First-principles data

[DFT-HSE06] Al5As4Sb (I-4), +2.25% uniaxial strain along [001]: average Poisson strain = -0.687 %
[DFT-HSE06] Ruddlesden-Popper Ba₄Zr₃S₁₀ (I4/mmm, tetragonal), +3% [110] uniaxial strain: average Poisson strain = -0.835 %
[DFT-r2SCAN] CuInSn₂O₆ (R3, rhombohedral), -4.5% [0001] uniaxial strain: average Poisson strain = 0.985 %
[DFT-r2SCAN] Ru₂NiAl₂ (I4mm, tetragonal), -1.2% [001] uniaxial strain: average Poisson strain = 0.458 %
[DFT-PBEsol] manganese distannide (I4/mcm, tetragonal), +0.8% [001] uniaxial strain: average Poisson strain = -0.171 %
[DFT-r2SCAN] Ta2TiNb12 (I4/m), -2.25% uniaxial strain along [001]: average Poisson strain = 0.853 %
[DFT-PBEsol] tetragonal potassium manganese fluoride (I4/mcm, tetragonal), -1.5% [001] uniaxial strain (remark: not the ground state): average Poisson strain = 0.548 %
[r²SCAN+D3(BJ)] 1T-titanium diselenide, +1.5% [112̄0] uniaxial strain: average Poisson strain = -0.375 %
[DFT-PBEsol] PuIr₂Si₂ (P4/nmm, tetragonal), +2.25% [110] uniaxial strain (remark: not the ground state): average Poisson strain = -0.731 %
[DFT-PBEsol] MnFe₄Al₃ (P4/mmm, tetragonal), +2% [001] uniaxial strain: average Poisson strain = -0.635 %
[DFT-PBEsol] CrAu₂Ni (I4̄m2, tetragonal), -1.2% [110] uniaxial strain: average Poisson strain = 0.360 %
[DFT-r2SCAN] TiZnAl (P6₃/mmc, hexagonal), -1% [11̄00] uniaxial strain: average Poisson strain = 0.238 %
[DFT-HSE06] Mg₂HfGeO₆ (R3, rhombohedral), +3.6% [0001] uniaxial strain: average Poisson strain = -0.588 %
[DFT-r2SCAN] IrRh₆In (P4/mmm, tetragonal), +3% [001] uniaxial strain: average Poisson strain = -0.869 %
[DFT-r2SCAN] dihafnium sulfide (P6₃/mmc, hexagonal), -0.8% [11̄00] uniaxial strain: average Poisson strain = 0.219 %
[DFT-HSE06] CdZnGe₂As₄ (I4̄, tetragonal), +1.6% [001] uniaxial strain: average Poisson strain = -0.515 %